Relaxed structures from a DFT study of an ordered monolayer of the sulfonic acid C8H18O3S (R-SO3H → RSO3* + H*, R = octyl, H* on a surface anion) on bare wurtzite ZnO(10-10)

They can include metastable forms, forms that only their symmetry keeps from distorting, and reference structures, such as a clean host or a free molecule. Many lattices were held, and may come from another functional. Learned potentials proposed many of the starting structures, and made any amorphous part.

A slab (16 C, 36 H, 30 O, 2 S and 24 Zn atoms), relaxed in rev-vdW-DF2 with the first 24 atoms held:
108
Lattice="-6.4513 5.1962 0 -3.2257 -5.1962 0 0 0 42" pbc="T T F"
O -4.84 -3.225 1
O -8.066 1.972 1
O -4.84 1.972 1
Zn -8.07 0.163 1.344
Zn -4.844 0.163 1.344
Zn -1.618 0.163 1.344
Zn -3.227 -2.618 1.815
Zn -6.453 2.578 1.815
Zn -3.227 2.578 1.815
O -6.457 -0.655 1.964
O -3.231 -0.655 1.964
O -6.457 4.541 1.964
O -3.223 -3.256 3.765
O -6.449 1.941 3.765
O -3.223 1.941 3.765
Zn -6.452 -0.017 3.878
Zn -3.227 -0.017 3.878
Zn -6.452 5.179 3.878
Zn -4.836 -2.64 4.675
Zn -8.061 2.556 4.675
Zn -4.836 2.556 4.675
O -8.065 -0.666 4.758
O -4.839 -0.666 4.758
O -1.613 -0.666 4.758
O -4.853 -3.24 6.598
Zn -8.052 -0.031 6.647
Zn -4.843 -0.034 6.646
Zn -1.606 -0.028 6.646
O -8.061 1.949 6.586
O -4.839 1.949 6.607
Zn -3.226 -2.627 7.555
O -6.447 -0.678 7.619
O -3.23 -0.634 7.598
Zn -3.231 2.523 7.612
Zn -6.46 2.561 7.574
O -6.436 4.54 7.581
O -3.232 -3.26 9.416
Zn -3.13 -0.077 9.508
Zn -6.418 0.001 9.458
Zn -0.077 -0.039 9.471
O -6.465 1.95 9.47
O -3.243 1.936 9.55
O -8.041 -0.671 10.395
O -4.832 -0.726 10.409
O -1.586 -0.691 10.441
Zn -4.807 -2.764 10.482
Zn -1.63 -2.593 10.468
Zn -4.859 2.516 10.483
H -4.657 -0.366 11.339
H -8.142 -0.234 11.282
O -8.571 1.394 12.027
O -5.518 2.373 12.319
O -4.372 -2.87 12.408
O -3.987 0.485 12.6
S -3.195 -3.54 13.061
S -4.972 1.343 13.297
H -2.175 -1.476 13.517
O -3.544 -4.732 13.795
H -6.634 -2.224 13.936
O -6.051 0.626 13.952
C -2.487 -2.324 14.152
C -4.09 2.322 14.509
H -8.036 2.373 14.547
H -5.73 3.71 14.727
H -4.321 -1.381 14.791
H -3.484 1.607 15.089
C -3.451 -1.882 15.25
C -5.061 3.12 15.377
H -2.239 -0.132 15.623
H -6.94 -0.43 15.733
H -3.827 -2.763 15.802
H -5.693 2.417 15.951
C -2.748 -0.919 16.212
C -7.56 -1.122 16.327
H -9.272 0.179 16.535
H -1.941 -1.455 16.749
H -4.537 0.209 16.68
H -6.867 -1.689 16.978
C -8.532 -0.318 17.191
C -3.699 -0.275 17.22
H -7.306 1.448 17.4
H -2.496 1.503 17.469
H -4.164 -1.059 17.849
H -5.884 4.189 17.84
C -7.832 0.728 18.058
C -3.002 0.754 18.111
H -3.119 -3.217 18.391
H -4.754 1.966 18.499
H -7.042 0.24 18.662
H -2.194 0.26 18.685
C -2.325 -3.707 18.988
C -3.944 1.477 19.074
H -7.566 3.267 19.178
H -5.945 -1.952 19.27
H -2.847 -4.426 19.651
H -4.444 0.738 19.731
C -8.061 2.536 19.844
C -3.23 2.521 19.934
H -3.36 -1.427 20.269
H -4.966 3.785 20.317
H -7.248 2.045 20.41
H -5.654 -3.169 20.515
C -2.541 -1.928 20.81
C -4.169 3.27 20.879
H -2.003 -1.162 21.391
H -3 -2.632 21.525
H -6.857 -1.169 21.471
H -4.658 2.577 21.584

A slab (16 C, 36 H, 30 O, 2 S and 24 Zn atoms), relaxed in rev-vdW-DF2 with the first 24 atoms held:
108
Lattice="9.677 0 0 0 5.1962 0 0 0 42" pbc="T T F"
O 1.611 1.972 1
O 4.837 1.972 1
O 8.062 1.972 1
Zn 1.607 0.163 1.344
Zn 4.833 0.163 1.344
Zn 8.059 0.163 1.344
Zn 3.224 2.578 1.815
Zn 6.45 2.578 1.815
Zn 9.676 2.578 1.815
O 3.22 4.541 1.964
O 6.446 4.541 1.964
O 9.671 4.541 1.964
O 0.003 1.941 3.765
O 3.228 1.941 3.765
O 6.454 1.941 3.765
Zn -0.001 5.179 3.878
Zn 3.225 5.179 3.878
Zn 6.45 5.179 3.878
Zn 1.616 2.556 4.675
Zn 4.841 2.556 4.675
Zn 8.067 2.556 4.675
O 1.612 4.53 4.758
O 4.838 4.53 4.758
O 8.064 4.53 4.758
O 4.856 1.948 6.594
O 8.054 1.941 6.612
O 1.625 1.964 6.605
Zn 1.597 5.18 6.633
Zn 4.866 5.166 6.64
Zn 8.05 5.147 6.662
Zn 6.446 2.525 7.64
Zn 3.254 2.563 7.566
Zn 9.672 2.555 7.572
O 0.011 4.541 7.595
O 3.224 4.55 7.565
O 6.439 4.518 7.621
Zn 3.236 0.031 9.382
O 0.039 1.929 9.479
O 6.427 1.89 9.531
O 3.299 1.989 9.481
Zn 6.538 5.109 9.535
Zn 9.573 5.151 9.494
Zn 1.641 2.542 10.369
O 1.626 4.546 10.367
O 4.78 4.479 10.376
O 8.082 4.46 10.421
Zn 8.086 2.544 10.46
Zn 4.907 2.464 10.664
H 1.678 4.779 11.345
H 4.734 4.877 11.281
O 4.042 1.175 12.171
O 8.077 1.905 12.369
O 1.926 2.392 12.37
O 5.97 3.154 12.367
O 2.023 0 12.917
S 2.749 1.272 12.914
H 8.282 4.608 12.981
S 7.071 2.626 13.228
C 7.852 4.097 13.859
H 4.346 3.37 14.168
H 7.016 4.72 14.214
O 6.616 1.808 14.34
C 3.149 1.62 14.612
H 0.088 3.357 14.567
H 3.937 0.877 14.822
H 0.031 0.641 14.912
C 3.634 3.029 14.939
H 2.778 3.724 14.925
C 8.862 3.846 14.976
H 2.246 1.343 15.178
H 8.421 3.159 15.722
C 9.227 5.172 15.654
H 8.294 0.49 15.949
H 5.47 4.813 15.949
H 5.167 2.288 16.246
C 4.33 3.004 16.306
H 1.413 4.563 16.599
C 4.875 4.356 16.764
H 1.132 1.877 16.908
C 0.442 5.015 16.885
H 4.04 5.053 16.968
H 3.633 2.612 17.073
C 0.684 1.145 17.609
H 9.651 4.298 17.588
H 6.776 0.93 17.752
H 6.622 3.588 17.775
H 9.384 1.579 17.896
C 5.753 4.234 18.011
C 6.246 0.378 18.554
H 2.541 0.569 18.566
C 1.573 1.031 18.848
H 5.375 1.005 18.825
H 2.274 3.076 18.79
H 5.19 3.705 18.806
C 1.84 2.376 19.527
H 8.075 4.876 19.473
H 1.108 0.337 19.575
H 8.048 2.231 19.639
C 7.166 0.237 19.769
H 0.878 2.824 19.838
C 7.559 1.581 20.382
H 3.745 1.837 20.443
H 6.665 4.811 20.534
C 2.77 2.263 20.734
H 6.671 2.12 20.753
H 8.254 1.456 21.228
H 2.958 3.245 21.196
H 2.34 1.604 21.507

A slab (16 C, 36 H, 30 O, 2 S and 24 Zn atoms), relaxed in rev-vdW-DF2 with the first 24 atoms held:
108
Lattice="-6.4513 5.1962 0 -3.2257 -5.1962 0 0 0 42" pbc="T T F"
O -4.84 -3.225 1
O -8.066 1.972 1
O -4.84 1.972 1
Zn -8.07 0.163 1.344
Zn -4.844 0.163 1.344
Zn -1.618 0.163 1.344
Zn -3.227 -2.618 1.815
Zn -6.453 2.578 1.815
Zn -3.227 2.578 1.815
O -6.457 -0.655 1.964
O -3.231 -0.655 1.964
O -6.457 4.541 1.964
O -3.223 -3.256 3.765
O -6.449 1.941 3.765
O -3.223 1.941 3.765
Zn -6.452 -0.017 3.878
Zn -3.227 -0.017 3.878
Zn -6.452 5.179 3.878
Zn -4.836 -2.64 4.675
Zn -8.061 2.556 4.675
Zn -4.836 2.556 4.675
O -8.065 -0.666 4.758
O -4.839 -0.666 4.758
O -1.613 -0.666 4.758
O -4.825 -3.249 6.592
Zn -4.822 -0.02 6.641
Zn -1.597 -0.034 6.644
O -8.06 1.94 6.587
O -4.856 1.961 6.606
Zn -8.088 -0.045 6.657
Zn -3.222 2.565 7.539
Zn -3.205 -2.679 7.594
O -6.437 -0.655 7.556
O -3.211 -0.677 7.599
Zn -6.477 2.561 7.61
O -6.471 4.555 7.652
Zn -6.553 -0.015 9.426
Zn -3.151 -0.016 9.432
O -3.192 1.937 9.438
O -3.206 -3.255 9.492
O -6.513 1.951 9.496
Zn -6.39 5.129 9.586
O -4.827 -0.615 10.317
Zn -4.832 -2.617 10.368
O -8.022 -0.71 10.409
Zn -4.838 2.592 10.384
O -1.65 -0.751 10.539
Zn -8.071 2.329 10.714
H -4.859 -0.199 11.218
H -1.601 -0.422 11.469
O -4.814 1.433 12.068
O -2.844 -3.909 12.178
O -4.926 -2.628 12.346
O -6.888 2.676 12.418
S -3.969 -3.538 13.074
S -5.852 1.847 13.096
H -7.854 -1.407 13.562
O -1.426 0.495 13.621
H -2.668 -1.774 13.838
O -6.351 0.708 13.838
C -5.007 2.968 14.195
C -3.28 -2.522 14.37
H -5.087 -1.361 14.629
H -4.148 2.395 14.586
H -6.819 3.945 14.82
H -2.596 -3.184 14.927
C -4.323 -1.847 15.259
C -5.94 3.477 15.293
H -3.146 -0.055 15.483
H -7.993 0.077 15.534
H -4.834 -2.604 15.884
H -6.298 2.628 15.903
C -3.653 -0.787 16.14
C -8.471 -0.683 16.179
H -5.442 0.387 16.448
H -0.593 0.446 16.575
H -2.856 -1.254 16.75
H -7.646 -1.159 16.743
C -4.632 -0.054 17.058
C -9.435 -0.001 17.149
H -3.485 1.774 17.201
H -8.275 1.815 17.325
H -5.118 -0.781 17.738
H -6.672 4.439 17.813
C -3.949 1.035 17.886
C -8.76 1.077 17.997
H -5.708 2.237 18.284
H -4.084 -2.932 18.354
H -3.112 0.59 18.458
H -7.938 0.624 18.584
C -3.262 -3.387 18.94
C -4.884 1.764 18.852
H -6.92 -1.637 19.015
H -2.085 -1.583 19.085
H -5.365 1.027 19.525
H -3.745 -4.118 19.619
C -4.167 2.822 19.692
C -2.57 -2.305 19.77
H -4.34 -1.085 20.144
H -5.918 4.046 20.144
H -3.337 2.343 20.244
H -1.751 -2.764 20.354
C -3.521 -1.562 20.707
C -5.09 3.545 20.672
H -7.773 -0.884 21.249
H -3 -0.774 21.274
H -3.979 -2.252 21.435
H -5.536 2.838 21.391

A slab (8 C, 18 H, 19 O, 1 S and 16 Zn atoms), relaxed in rev-vdW-DF2 with the first 16 atoms held:
62
Lattice="-3.2257 5.1962 0 -3.2257 -5.1962 0 0 0 42" pbc="T T F"
O -4.84 1.972 1
O -1.615 1.972 1
Zn -4.844 0.163 1.344
Zn -1.618 0.163 1.344
Zn -3.227 -2.618 1.815
Zn -3.227 2.578 1.815
O -3.231 -0.655 1.964
O -3.231 4.541 1.964
O -3.223 -3.255 3.765
O -3.223 1.941 3.765
Zn -3.227 -0.017 3.878
Zn -3.227 5.179 3.878
Zn -4.836 2.556 4.675
Zn -1.61 2.556 4.675
O -4.839 -0.666 4.758
O -1.613 -0.666 4.758
Zn -1.606 -0.024 6.649
O -4.833 1.939 6.591
O -1.625 1.958 6.601
Zn -4.843 -0.045 6.653
Zn -3.221 -2.63 7.544
O -3.214 -0.639 7.613
Zn -3.237 2.536 7.6
O -3.234 4.524 7.606
O -3.228 -3.258 9.418
Zn -3.305 -0.051 9.51
Zn -6.361 -0.038 9.487
O -3.259 1.939 9.53
Zn -4.835 -2.582 10.393
O -1.601 -0.685 10.427
O -4.841 -0.676 10.474
Zn -4.886 2.475 10.476
H -1.549 -0.24 11.309
O -1.255 1.539 12.089
O -2.101 -3.014 12.386
H -4.09 -1.05 12.877
S -3.403 -3.281 13.088
C -3.934 -1.708 13.753
O -3.278 -4.273 14.126
H -4.922 -1.91 14.201
H -1.96 -0.991 14.313
H -3.535 0.936 14.351
C -2.961 -1.106 14.765
C -3.485 0.259 15.227
H -2.853 -1.79 15.626
H -4.529 0.152 15.573
H -3.291 2.917 15.82
H -1.605 1.015 15.989
C -2.651 0.912 16.327
C -3.205 2.281 16.725
H -4.24 2.163 17.102
H -6.222 -0.197 17.193
H -2.625 0.251 17.215
H -4.554 -2.071 17.402
C -2.368 3.016 17.771
C -2.93 4.396 18.117
H -0.744 -0.916 18.476
H -2.3 2.401 18.691
H -4.294 0.09 18.827
C -5.334 -0.05 19.165
H -5.756 0.947 19.371
H -5.302 -0.605 20.117

A slab (8 C, 18 H, 19 O, 1 S and 16 Zn atoms), relaxed in rev-vdW-DF2 with the first 16 atoms held:
62
Lattice="-3.2257 5.1962 0 -3.2257 -5.1962 0 0 0 42" pbc="T T F"
O -4.84 1.972 1
O -1.615 1.972 1
Zn -4.844 0.163 1.344
Zn -1.618 0.163 1.344
Zn -3.227 -2.618 1.815
Zn -3.227 2.578 1.815
O -3.231 -0.655 1.964
O -3.231 4.541 1.964
O -3.223 -3.255 3.765
O -3.223 1.941 3.765
Zn -3.227 -0.017 3.878
Zn -3.227 5.179 3.878
Zn -4.836 2.556 4.675
Zn -1.61 2.556 4.675
O -4.839 -0.666 4.758
O -1.613 -0.666 4.758
Zn -1.615 -0.042 6.65
O -1.599 1.943 6.595
O -4.843 1.953 6.595
Zn -4.832 -0.03 6.651
Zn -3.22 2.567 7.543
Zn -3.222 -2.664 7.603
O -3.23 -0.676 7.599
O -3.217 4.557 7.612
O -3.225 1.937 9.414
O -3.221 -3.261 9.533
Zn -0.092 -0.055 9.513
Zn -3.138 -0.041 9.476
O -4.83 -0.692 10.398
Zn -1.638 2.47 10.437
Zn -4.807 2.613 10.442
O -1.628 -0.675 10.484
H -4.794 -0.269 11.289
O -4.391 1.48 12.099
O -2.046 2.246 12.354
H -2.568 -0.434 12.899
S -3.276 1.781 13.082
C -2.823 0.197 13.769
H -4.832 -0.561 14.146
O -3.673 2.705 14.116
H -1.884 0.399 14.314
H -3.259 -2.463 14.358
C -3.878 -0.42 14.686
C -3.369 -1.768 15.211
H -4.079 0.27 15.525
H -2.35 -1.639 15.617
H -3.579 -4.42 15.842
H -2.059 2.671 15.892
C -4.257 -2.409 16.278
C -3.711 -3.766 16.728
H -2.695 -3.632 17.148
H -4.333 -1.733 17.152
H -3.937 3.911 17.241
H -2.387 0.591 17.341
C -1.364 0.71 17.752
C -0.813 -0.661 18.148
H -3.013 4.66 18.543
H -1.472 1.341 18.655
H -2.701 -1.535 18.808
C -1.674 -1.387 19.181
H -4.487 2.817 19.426
H -1.741 -0.811 20.118

A slab (8 C, 18 H, 19 O, 1 S and 16 Zn atoms), relaxed in rev-vdW-DF2 with the first 16 atoms held:
62
Lattice="-3.2257 5.1962 0 -3.2257 -5.1962 0 0 0 42" pbc="T T F"
O -4.84 1.972 1
O -1.615 1.972 1
Zn -4.844 0.163 1.344
Zn -1.618 0.163 1.344
Zn -3.227 -2.618 1.815
Zn -3.227 2.578 1.815
O -3.231 -0.655 1.964
O -3.231 4.541 1.964
O -3.223 -3.255 3.765
O -3.223 1.941 3.765
Zn -3.227 -0.017 3.878
Zn -3.227 5.179 3.878
Zn -4.836 2.556 4.675
Zn -1.61 2.556 4.675
O -4.839 -0.666 4.758
O -1.613 -0.666 4.758
Zn -1.607 -0.039 6.649
O -1.619 1.945 6.596
O -4.826 1.954 6.596
Zn -4.841 -0.029 6.651
Zn -3.223 -2.626 7.545
O -3.229 -0.636 7.613
Zn -3.222 2.534 7.606
O -3.218 4.521 7.597
O -3.213 -3.257 9.416
Zn -3.126 -0.051 9.512
Zn -0.084 -0.038 9.473
O -3.215 1.94 9.538
Zn -1.632 -2.587 10.45
O -4.841 -0.681 10.387
Zn -1.573 2.482 10.438
O -1.591 -0.675 10.485
H -4.876 -0.263 11.281
O -5.257 1.47 12.107
O -4.33 -2.839 12.35
H -0.881 -0.309 12.732
S -3.153 -3.42 13.084
C -0.508 0.182 13.65
H -5.051 -0.844 13.76
O -2.729 -2.576 14.175
H -1.38 0.425 14.282
C -5.925 -0.653 14.404
H -3.178 3.56 14.554
H -3.815 1.054 14.907
H -3.354 -0.468 15.696
C -5.478 -0.051 15.753
C -4.018 0.413 15.787
H -2.896 -4.39 16.008
H -1.849 2.074 16.373
H -5.628 -0.794 16.555
C -3.705 1.19 17.065
H -4.294 2.128 17.064
H -1.645 0.578 17.297
C -2.227 1.519 17.256
H -3.333 -1.929 17.813
H -4.058 0.61 17.94
C -1.95 2.336 18.52
H -2.564 3.257 18.497
C -3.702 -2.495 18.686
H -3.078 -3.399 18.778
H -2.297 1.766 19.401
H -3.532 -1.878 19.583

A slab (16 C, 36 H, 46 O, 2 S and 40 Zn atoms), relaxed in rev-vdW-DF2 with the first 40 atoms held:
140
Lattice="-12.9026 5.1962 0 -3.2257 -5.1962 0 0 0 42" pbc="T T F"
O -8.066 -3.225 1
O -4.84 -3.225 1
O -14.517 1.971 1
O -11.291 1.972 1
O -8.066 1.972 1
Zn -14.521 0.163 1.344
Zn -11.295 0.163 1.344
Zn -8.07 0.163 1.344
Zn -4.844 0.163 1.344
Zn -1.618 0.163 1.344
Zn -6.453 -2.618 1.815
Zn -3.227 -2.618 1.815
Zn -12.904 2.578 1.815
Zn -9.678 2.578 1.815
Zn -6.453 2.578 1.815
O -12.908 -0.656 1.964
O -9.682 -0.656 1.964
O -6.457 -0.656 1.964
O -3.231 -0.656 1.964
O -12.908 4.541 1.964
O -6.449 -3.256 3.765
O -3.223 -3.256 3.765
O -12.9 1.941 3.765
O -9.674 1.941 3.765
O -6.449 1.941 3.765
Zn -12.903 -0.017 3.878
Zn -9.678 -0.017 3.878
Zn -6.452 -0.017 3.878
Zn -3.227 -0.017 3.878
Zn -12.903 5.179 3.878
Zn -8.061 -2.64 4.675
Zn -4.836 -2.64 4.675
Zn -14.513 2.556 4.675
Zn -11.287 2.556 4.675
Zn -8.061 2.556 4.675
O -11.29 -0.666 4.758
O -8.065 -0.666 4.758
O -4.839 -0.666 4.758
O -1.613 -0.666 4.758
O -11.29 4.53 4.758
O -4.845 -3.242 6.611
Zn -14.501 -0.03 6.647
Zn -8.055 -0.014 6.645
O -11.268 1.937 6.588
O -4.849 1.931 6.583
O -14.509 1.952 6.587
O -8.075 1.966 6.603
Zn -4.832 -0.057 6.665
Zn -11.291 -0.045 6.651
Zn -1.622 -0.036 6.661
Zn -3.21 -2.62 7.545
Zn -12.882 2.561 7.536
Zn -6.45 2.589 7.54
Zn -6.484 -2.668 7.57
O -12.904 -0.674 7.605
O -6.464 -0.678 7.599
O -9.661 -0.62 7.618
O -3.223 -0.639 7.643
Zn -9.685 2.536 7.615
O -12.887 4.546 7.586
O -12.88 1.932 9.407
O -6.453 1.975 9.414
O -6.498 -3.253 9.515
O -3.228 -3.287 9.46
Zn -0.079 -0.066 9.477
Zn -12.801 -0.045 9.487
Zn -9.752 -0.034 9.518
Zn -6.367 0.009 9.462
Zn -3.202 -0.061 9.631
O -9.705 1.957 9.555
Zn -4.844 -2.473 10.137
Zn -14.505 2.596 10.342
O -8.041 -0.658 10.417
Zn -8.054 2.627 10.424
O -11.273 4.519 10.412
Zn -8.109 -2.692 10.473
O -11.283 -0.659 10.489
O -1.587 -0.696 10.452
O -4.857 -0.634 10.463
Zn -11.341 2.484 10.5
H -14.455 -0.231 11.293
H -7.968 -0.224 11.303
O -14.178 1.546 12.065
O -7.645 1.542 12.1
O -8.503 -2.965 12.383
O -11.846 2.302 12.417
H -1.042 -0.99 12.522
H -10.513 -1.032 12.806
S -6.573 1.958 13.097
S -13.178 2.077 13.078
C -13.828 3.687 13.492
H -3.837 -3.984 13.552
C -10.361 -1.658 13.706
H -1.937 -1.723 13.878
H -11.355 -1.864 14.141
H -9.982 1.002 14.079
O -6.431 1 14.161
O -13.095 1.225 14.236
H -11.966 4.599 14.168
H -8.41 -0.901 14.314
C -3.979 -4.472 14.538
C -13.022 4.523 14.481
H -3.976 -1.723 14.606
C -9.434 -0.983 14.717
H -1.848 0.623 14.671
C -10.004 0.408 15.015
H -11.073 0.312 15.27
H -9.959 3.107 15.334
H -2.336 -3.462 15.526
H -13.032 4.049 15.479
C -3.431 -3.558 15.634
C -4.094 -2.178 15.611
H -9.379 -1.593 15.636
H -4.038 0.605 15.608
H -5.186 -2.292 15.747
H -8.231 1.313 15.886
C -9.305 1.196 16.121
C -9.962 2.568 16.304
H -13.222 0.127 16.535
H -3.597 -4.031 16.621
H -2.455 -1.117 16.555
C -4.2 0.168 16.611
H -11.031 2.424 16.552
C -3.553 -1.216 16.67
H -5.295 0.062 16.705
H -11.468 -1.59 17.117
H -9.355 0.632 17.072
C -9.311 3.45 17.367
C -13.225 -0.386 17.513
H -5.809 -3.948 17.609
H -7.361 -3.078 17.6
H -3.711 -1.655 17.674
C -3.677 1.12 17.685
H -14.289 -0.548 17.77
H -11.513 0.695 18.326
H -9.321 2.924 18.341
C -12.573 0.508 18.567
H -13.076 1.486 18.636
H -3.894 0.737 18.696
H -12.608 0.041 19.565

A slab (16 C, 36 H, 46 O, 2 S and 40 Zn atoms), relaxed in rev-vdW-DF2 with the first 40 atoms held:
140
Lattice="-12.9026 5.1962 0 -3.2257 -5.1962 0 0 0 42" pbc="T T F"
O -8.066 -3.225 1
O -4.84 -3.225 1
O -14.517 1.971 1
O -11.291 1.972 1
O -8.066 1.972 1
Zn -14.521 0.163 1.344
Zn -11.295 0.163 1.344
Zn -8.07 0.163 1.344
Zn -4.844 0.163 1.344
Zn -1.618 0.163 1.344
Zn -6.453 -2.618 1.815
Zn -3.227 -2.618 1.815
Zn -12.904 2.578 1.815
Zn -9.678 2.578 1.815
Zn -6.453 2.578 1.815
O -12.908 -0.656 1.964
O -9.682 -0.656 1.964
O -6.457 -0.656 1.964
O -3.231 -0.656 1.964
O -12.908 4.541 1.964
O -6.449 -3.256 3.765
O -3.223 -3.256 3.765
O -12.9 1.941 3.765
O -9.674 1.941 3.765
O -6.449 1.941 3.765
Zn -12.903 -0.017 3.878
Zn -9.678 -0.017 3.878
Zn -6.452 -0.017 3.878
Zn -3.227 -0.017 3.878
Zn -12.903 5.179 3.878
Zn -8.061 -2.64 4.675
Zn -4.836 -2.64 4.675
Zn -14.513 2.556 4.675
Zn -11.287 2.556 4.675
Zn -8.061 2.556 4.675
O -11.29 -0.666 4.758
O -8.065 -0.666 4.758
O -4.839 -0.666 4.758
O -1.613 -0.666 4.758
O -11.29 4.53 4.758
O -8.042 -3.236 6.597
O -4.846 -3.245 6.594
Zn -11.307 -0.025 6.648
Zn -4.834 -0.025 6.642
O -14.515 1.936 6.586
O -8.062 1.931 6.587
O -11.296 1.957 6.61
Zn -8.059 -0.057 6.652
Zn -14.509 -0.048 6.665
Zn -1.594 -0.032 6.661
Zn -6.441 2.552 7.541
Zn -6.439 -2.652 7.611
Zn -3.229 -2.628 7.55
O -12.886 -0.668 7.648
O -9.698 -0.654 7.592
O -6.436 -0.664 7.593
O -3.23 -0.634 7.6
Zn -9.658 2.543 7.55
Zn -12.932 2.571 7.561
O -12.889 4.544 7.621
O -3.212 -3.22 9.424
O -6.433 1.945 9.42
O -6.44 -3.227 9.546
Zn -9.605 -0.111 9.491
Zn -12.986 -0.033 9.545
Zn -6.511 -0.039 9.476
Zn -3.131 -0.022 9.489
O -12.935 1.92 9.485
O -9.681 1.887 9.482
Zn -16.095 -0.006 9.569
Zn -11.311 2.704 10.124
Zn -1.64 -2.506 10.421
O -8.047 -0.659 10.431
O -4.833 -0.66 10.416
O -1.583 -0.6 10.431
Zn -8.049 2.386 10.424
Zn -4.792 -2.722 10.471
Zn -8.073 -2.564 10.455
O -11.288 -0.741 10.477
O -11.285 4.52 10.493
H -4.864 -0.291 11.328
H -11.217 -0.499 11.426
O -5.319 1.683 12.21
O -14.825 1.876 12.21
O -7.782 1.896 12.322
O -4.344 -2.814 12.388
H -0.542 -0.284 12.388
S -6.487 2.171 13.037
S -3.124 -3.354 13.098
H -12.481 2.623 13.168
H -14.304 -0.516 13.313
C -3.465 -5.08 13.372
O -9.586 -1.639 13.443
H -7.074 -0.7 13.4
H -5.34 -0.573 13.816
H -1.122 0.095 14.034
C -11.955 4.566 13.975
C -6.363 -0.382 14.183
C -12.3 3.087 14.158
H -11.886 0.304 14.337
H -10.298 2.248 14.333
O -2.909 -2.678 14.358
H -6.793 -3.112 14.484
C -6.534 1.108 14.471
H -13.264 3.002 14.692
H -7.512 1.33 14.932
C -11.238 2.294 14.918
H -14.919 -0.183 14.951
H -5.172 -2.738 15.073
H -5.742 1.493 15.133
C -6.24 -2.665 15.334
C -11.712 0.883 15.266
C -6.606 -1.186 15.468
H -3.33 -0.22 15.644
H -9.798 -0.054 15.643
H -11.539 -1.841 15.691
H -7.668 -1.08 15.761
H -12.698 0.958 15.764
H -10.992 2.829 15.855
C -10.757 0.106 16.17
H -6.01 -0.747 16.292
H -1.748 0.223 16.298
C -2.835 0.264 16.509
C -6.494 -3.468 16.611
C -11.328 -1.246 16.598
H -7.567 -3.425 16.884
H -3.158 -2.519 16.851
H -9.42 -2.186 17.078
H -12.306 -1.086 17.088
H -10.531 0.711 17.07
H -5.955 -2.989 17.452
H -1.577 -2.055 17.505
C -10.409 -2.026 17.536
C -2.664 -1.998 17.686
C -3.125 -0.542 17.777
H -7.6 2.181 17.79
H -4.211 -0.509 17.985
H -10.246 -1.48 18.479
H -2.879 -2.548 18.615
H -2.636 -0.048 18.637

A slab (16 C, 36 H, 46 O, 2 S and 40 Zn atoms), relaxed in rev-vdW-DF2 with the first 40 atoms held:
140
Lattice="3.2257 10.3924 0 -6.4513 5.1962 0 0 0 42" pbc="T T F"
O -1.615 1.972 1
O -4.84 7.168 1
O -1.615 7.168 1
O 1.611 7.168 1
O -1.615 12.364 1
Zn -4.844 5.359 1.344
Zn -1.618 5.359 1.344
Zn 1.607 5.359 1.344
Zn -1.618 10.555 1.344
Zn 1.607 10.555 1.344
Zn -0.001 2.578 1.815
Zn -3.227 7.774 1.815
Zn -0.001 7.774 1.815
Zn -3.227 12.97 1.815
Zn -0.001 12.97 1.815
O -3.231 4.541 1.964
O -0.005 4.541 1.964
O -3.231 9.737 1.964
O -0.005 9.737 1.964
O -3.231 14.933 1.964
O 0.003 1.941 3.765
O -3.223 7.137 3.765
O 0.003 7.137 3.765
O -3.223 12.333 3.765
O 0.003 12.333 3.765
Zn -3.227 5.179 3.878
Zn -0.001 5.179 3.878
Zn -3.227 10.376 3.878
Zn -0.001 10.376 3.878
Zn -3.227 15.572 3.878
Zn -1.61 2.556 4.675
Zn -4.836 7.752 4.675
Zn -1.61 7.752 4.675
Zn 1.616 7.752 4.675
Zn -1.61 12.948 4.675
O -4.839 4.53 4.758
O -1.613 4.53 4.758
O -4.839 9.726 4.758
O -1.613 9.726 4.758
O 1.612 9.726 4.758
O -1.608 1.951 6.609
Zn -4.826 5.16 6.647
Zn 1.584 5.181 6.647
O -4.83 7.141 6.584
O -1.578 7.138 6.605
O 1.57 7.156 6.598
O -1.628 12.326 6.581
Zn -1.596 5.156 6.656
Zn -1.603 10.338 6.662
Zn 1.584 10.348 6.658
Zn 0.024 2.562 7.546
Zn -3.205 7.757 7.533
Zn -3.249 12.951 7.532
O -3.219 4.517 7.595
O -3.255 9.737 7.57
O -0.007 9.744 7.646
Zn -0.028 12.918 7.552
O -3.22 14.939 7.57
O 0.005 4.548 7.666
Zn 0 7.76 7.661
O -3.211 7.147 9.414
Zn -3.159 10.362 9.441
O -3.275 12.333 9.404
O 0.033 1.92 9.471
Zn -3.131 5.184 9.466
Zn 3.105 10.316 9.458
O -0.038 12.301 9.475
Zn -0.087 5.197 9.567
O -0.006 7.155 9.597
Zn -0.01 10.277 9.639
Zn -1.623 2.656 10.132
O -4.835 4.5 10.324
Zn -4.804 7.688 10.419
Zn -1.668 12.851 10.388
O -1.635 4.498 10.487
Zn 1.643 7.83 10.513
Zn -1.657 7.851 10.474
O -4.841 9.684 10.469
O 1.624 9.734 10.489
O -1.669 9.767 10.465
H -4.856 4.887 11.231
H -4.734 10.138 11.341
O -4.565 6.636 12.098
O -4.284 11.893 12.142
O -2.178 7.248 12.337
O -1.974 12.777 12.328
H -2.789 4.566 12.535
H -2.355 10.044 12.723
S -3.386 6.751 13.058
S -3.138 12.201 13.095
C -3.035 5.056 13.493
C -2.595 10.597 13.649
H -1.389 2.914 13.854
H -3.978 4.646 13.895
H -0.974 5.398 14.036
H -0.529 11.102 14.046
H -3.47 10.134 14.137
O -3.72 7.525 14.227
H -0.876 8.602 14.187
O -3.515 13.046 14.197
C -1.874 4.933 14.475
C -1.386 10.662 14.585
C -1.594 3.462 14.796
H 0.139 1.307 15.056
C -1.034 9.251 15.069
H -2.503 2.999 15.228
H 0.481 3.763 15.329
H -2.105 5.486 15.402
H 0.624 7.13 15.432
H 1.077 9.584 15.431
H -1.61 11.319 15.444
H -1.905 8.825 15.6
C -0.416 3.272 15.752
C -0.094 1.802 16.019
C 0.201 9.17 15.964
H -4.748 4.923 16.111
H -0.992 1.29 16.418
C 0.503 7.722 16.359
H -4.164 10.816 16.413
H -4.509 7.385 16.617
H -0.633 3.789 16.707
H -3.855 13.275 16.728
H -0.372 7.294 16.89
H 0.055 9.788 16.871
C -5.372 6.798 16.979
C -4.955 5.332 17.119
C 1.758 7.549 17.214
C -4.303 11.279 17.408
H -5.804 4.743 17.51
H -2.871 5.715 17.645
H -2.187 11.645 17.793
H 1.312 5.533 17.88
C -3.734 5.136 18.017
H -5.634 7.203 17.976
H -3.431 4.077 18.069
H 1.609 8.027 18.202
C -3.034 11.096 18.239
H -2.745 10.036 18.314
H -3.939 5.476 19.045
H -3.171 11.481 19.263
